Calculated properties

Compound  Symmetry  System  Theory  Vacuum work function [eV]
(121) W<sub>2</sub>CoB<sub>2</sub> surface  Immm, no. 71  no spin  r2SCAN meta-GGA  4.7